Calculated properties

[DFT (PBEsol)] CaAu4Sn (space group F-43m): electronic density of states near the Fermi level (within about 0.2 eV) = 0.253 states/eV per atom